Simulation summary

- a-InGaZnO₄, O atom (bonded to 1 In and 2 Ga; to 1 In, 2 Ga and 1 Zn without the defect; 2.75 Å from the defect) at an O vacancy holding two H (charge 0; as two H on metals; the missing O was bonded to 1 In, 1 Ga and 1 Zn; nearest metals Ga at 1.9 Å, Zn at 2.3 Å, In at 2.5 Å, Ga at 2.8 Å and Ga at 3.1 Å): LAK on r2SCAN geometries (remark: such values missed their lab check; a learned potential made the glass; includes a lasting rearrangement of the glass) oxygen-17 quadrupolar coupling C_Q 3.26 MHz